Computed values

Q: What does r2SCAN meta-GGA give for Sr2Au4ZnGaIn2 (space group C222)?
A: The θD from elastic constants is 138.0 K.